O vacancy near the amorphous HfO2/amorphous In3GaZn2O8 interface, 2.0 Å into the amorphous In3GaZn2O8 from interface 2, total charge 0, reaction: the O vacancy + H2 → 2 H on its cations
functional: HISS
remark: one path at one site in one model; not checked against measurements
energy of the final state relative to the neutral site alone and H2 in the gas: 0.49 eV

amorphous form of InGaZnO4, In atom (neighbours O at 2.16, 2.18, 2.23 and 2.24 Å; H at 1.85 Å; nearest metal Ga at 3.16 Å; 1.85 Å from the defect) at interstitial H (charge -1; as H on metal; nearest metals In at 1.8 Å, In at 1.9 Å, Ga at 3.1 Å, Ga at 3.2 Å and Zn at 3.4 Å)
functional: DFT (r2SCAN)
remark: such values missed their lab check, which had only other elements; a learned potential made the glass; usually not the lowest form at this charge; includes a lasting rearrangement of the glass
quadrupole coupling C_Q of ¹¹⁵In: -158 MHz
field-gradient asymmetry η: 0.23

bare β-Ga2O3(010), ligand transfer O* + NbF5 → O-NbF4* + F*, which hands F to a top Ga atom (originally bonded to 3 O), 1.37 nm² cell
functional: r2SCAN+rVV10
remark: a ligand has nearly transferred in the adsorbed state; the surface is metastable, as it has a lower form
zero-point correction to the adsorption energy before reaction: 0.06 eV

F at the coincidence interface of Rh(111) with N-terminated WC-type TaN(0001), one solute atom per 1.00 nm², matched at 16:13 surface cells, rotated by 13.9°, TaN strained by 1.5% and 1.5%
functional: DFT-PBEsol
remark: the same calculation in r2SCAN missed its lab check; an idealized interface, with no sites tried inside the TaN; the fracture surfaces are metastable
Rice-Wang change in the work of separation per solute atom (negative if embrittling) (solute on the TaN fracture surface): -4.97 eV

amorphous In-Ga-Zn oxide (In:Ga:Zn = 5:1:6), O atom (of a hydroxyl; neighbours Zn at 1.94 Å (which has 4 O), Zn at 2.22 Å (5 O), In at 2.26 Å (6 O); H at 0.991 Å; 0.99 Å from the defect) at interstitial H (charge +1; as a hydroxyl; nearest metals Zn at 2.2 Å, Zn at 2.3 Å, Zn at 2.4 Å, In at 2.8 Å and In at 2.9 Å), 1 eV broadening, energy scale calibrated to ZnO's measured peak
functional: r2SCAN with a full core hole
remark: such values missed their lab check; a learned potential made the glass
onset of the O K-edge absorption (where the cross-section reaches 0.25 Mb): 533.41 eV
centroid of the O K-edge absorption (over 528 to 548 eV): 539.34 eV
peak energy of the O K-edge absorption (1st of 2 peaks): 538.3 eV
peak energy of the O K-edge absorption (2nd of 2 peaks): 543.8 eV

gas-phase reaction InCl2(OEt) → InCl2(OH) + C2H4
functional: transition-state theory on PBE0-D3(BJ)
remark: not checked against measurements
log10 of the high-pressure rate constant in s⁻¹ (200 °C): -12.9
log10 of the high-pressure rate constant in s⁻¹ (300 °C): -8.3
log10 of the high-pressure rate constant in s⁻¹ (400 °C): -5.0

free-standing (011) slab of polar orthorhombic (Pca21) ZrO2 with 4 cation layers, 1 by 2 cell, polar axis c, positive face gains and negative face loses 1 O²⁻ per 76 Å² cell, face names follow the film's polarization when cut
functional: PBEsol on r2SCAN+rVV10 geometries
remark: not checked against measurements; the film left that phase as it relaxed, and what it became depends on the search; rough, as the bare film leaves this phase
energy change from the bare film (per pair of charges put on the faces, negative if favorable): 2.177 eV

an As dangling bond (backed by two Ga) near the interface of Al2O3 on As-terminated GaAs(001), 0.7 Å into the GaAs from interface 1, the upper As-terminated (001) face of GaAs against Al2O3, total charge 0, reaction: As-H → bare As + H in a nearby bond
functional: HISS
remark: one path at one site in one model; the bonds that change differ from those named; not checked against measurements
forward barrier: 1.84 eV
reverse barrier: 0.71 eV
reaction energy (final less initial state): 1.13 eV

non-crystalline Al2O3 with 7.2 surface OH groups per square nanometer, reaction [C2H5O]* + Mo(PhEt)2 → [C2H5O]Mo(PhEt)* + PhEt (Mo(PhEt)2 = bis(ethylbenzene)molybdenum) at a full inhibitor layer of ethanol (bound by EtOH + OH* → C2H5O* + H2O; 5.4 per nm²), 1.11 nm² surface unit cell, gas-phase pressure of 10 Pa
functional: transition-state theory on HSE06-D3(BJ)//r2SCAN+rVV10
remark: not checked against measurements; an unconfirmed saddle; one patch of a glass that a learned potential made; the slab has a lower form; with estimated vibrations
log10 of the reaction probability per collision (250 °C): -28.7

hydrogenated amorphous SiC with 42 atomic percent hydrogen (simulated as Si40C44H60), reaction Si-Si + NH3 → Si-NH2 + H-Si of one molecule with one Si-Si bond, at a single typical bond 2.31 Å long, where the attacked atom has 1 Si–H, 2 Si–C and 1 Si–Si bonds and the leaving atom has 2 Si–C and 2 Si–Si, its back-bonds at 103°, 113° and 114° to the reacting bond
functional: r2SCAN+rVV10
remark: the glass is a bond-switching model; other bonds change too
zero-point correction to the transition-state energy (relative to the free gas and the empty glass): -0.06 eV

H at an interstitial site in amorphous Ga-Zn oxide (Ga:Zn = 2:1 at. ratio), EF at CBM, ½H2 as reference state, 168-atom structure no. 8
functional: HSE06 (relaxed in HSE06)
remark: a learned potential made the glass; not checked against measurements; includes a lasting rearrangement of the glass
formation energy at the most stable site (charge -1, as a hydroxyl beside two trapped electrons): -0.17 eV

otherwise H-terminated 4H-SiC(0001) with bilayer steps, reaction H(g) + SiH2Cl* → SiH2* + HCl(g) (abstraction by a radical) at a surface C atom at a step's edge, neighbouring C site occupied by H, cell area 2.62 nm²
functional: RPBE//r2SCAN+rVV10
remark: not checked against measurements
adsorption energy before reaction (negative if bound): -0.04 eV

AlPt (P213), free-standing (111) slab, 0.84 nm thick,, asymmetric slab of 12 atomic layers, Pt-terminated top surface cut 0.87 Å above the next Al layer
functional: RPBE on rescaled r2SCAN geometries
density of states at the Fermi level: 0.424 states/(eV atom)

baddeleyite-type HfO2, substitutional As impurity at the O site, 3-fold Hf-coordinated O site, mean distance 2.08 Å, total magnetic moment 1 μB for q = +2 and 0 μB for q = +1, metastable configuration for q = +1
functional: HISS
remark: it has rearranged away from the named sites; one charge is never the lowest (negative U); the host also self-traps holes; such values missed their lab check
emission width at 0 K (hole capture at charge +1): 0.51 eV

TiC with an amorphous structure, melt-and-quench method
functional: DFT-PBEsol
remark: some light atoms bonded to each other; not fully relaxed; a learned potential made the glass
density: 4.59 g/cm³
volume change from the Fm-3m crystal with as many atoms (uncertain by 0.5 points or more): 9.1 %

Mo(C2H4)Cl4* → MoCl4* + C2H4* on Mo(110)
functional: r2SCAN+rVV10//rev-vdW-DF2
remark: the same calculation in rev-vdW-DF2 missed its lab check; no saddle was found on the path
energy of the proposed path's top above the adsorbed reactant: 0.86 eV

F interstitial at the (111) twin boundary in MnP-type NiSi, minimum-energy interstitial configuration, one solute per 1.14 nm²
functional: DFT (r2SCAN)
remark: not checked against measurements
segregation energy from an interstitial site in bulk NiSi (negative if bound): -1.56 eV

zinc-blende InP, substitutional Ge impurity at the P site, N_defect = 1e20 cm^-3, charge state -1, free-carrier scattering omitted
functional: r2SCAN + T-matrix and Boltzmann transport
remark: this method missed its lab check on dopants that give free carriers; the defect's scattering is probably a little low
lattice thermal conductivity at 200 K: 52.8 W/(m K)
lattice thermal conductivity at 400 K: 27.5 W/(m K)
lattice thermal conductivity at 600 K: 17.9 W/(m K)

alpha-quartz SiO2 (P3221), Y on Si's site, charge +1, spin 1, about C1 symmetry, nucleus: O with 1 Si at 1.59 Å and 1 Y at 2.06 Å, 2.59 Å from the atom with the most spin
functional: hybrid DFT (HSE06)
remark: a lower, rearranged state exists
isotropic ¹⁷O hyperfine coupling a: -18.7 MHz
axial ¹⁷O hyperfine coupling b (A∥ = a + 2b): -4.16 MHz
quadrupole coupling eQVzz/h of ¹⁷O: -2.60 MHz
field-gradient asymmetry η: 0.33
net spin on the atom (in its Voronoi cell): 0.051 electrons
net s spin on the atom (in its PAW sphere): 0.005 electrons

CO2_ads → CO_ads + O_ads on silicon-terminated NbSi2(10-12)
functional: optB88-vdW//rev-vdW-DF2
remark: the same calculation in rev-vdW-DF2 missed its lab check; the surface itself rearranges
activation barrier from the adsorbed reactant: 0.20 eV

the reaction SiH2I2* → SiHI2* + H* on Si-terminated CoSi2(111) precovered with 4.0 (Cp) per nm², 1.49 nm² cell
functional: r2SCAN+rVV10//rev-vdW-DF2
remark: the same calculation in rev-vdW-DF2 missed its lab check on clean surfaces' barriers; the clean surface's cell may differ in width; the clean surface's value is doubtful
energy of the transition state less that on the clean surface, both relative to the gas: 0.64 eV

EI fragmentation pathway SbI + e⁻ → Sb⁺ + I + 2e⁻ (gas phase)
functional: CCSD(T)//ωB97X-D3(BJ)
remark: not checked against measurements; an atom's spin-orbit lowering may be too small
thermochemical threshold energy at 0 K: 10.61 eV

adsorbed gold cluster of 2 atoms on clean ZrN(100), best structure from the search, no reaction with the substrate
functional: RPBE
remark: the same calculation in r2SCAN+rVV10 missed its lab check
binding energy per atom against isolated adatoms (positive if bound): -0.07 eV
energy to detach one atom as an isolated adatom: -0.14 eV
energy per atom relative to the bulk metal: -0.11 eV
binding energy per atom against free atoms (positive if bound): 2.57 eV

Sr-doped polar orthorhombic HfO2 (Pca2₁) with Sr on 3.12% of cation sites and charge-compensating vacancies on 1.56% of O sites, (001) film under 0% biaxial strain, one quasirandom Hf31SrO63 supercell, lowest of the unconstrained polarization-reversal paths found, 32 f.u. reversed
functional: r2SCAN+rVV10
volume per cation site (at the transition state): 33.38 Å³
calculated band gap (at the transition state): 4.24 eV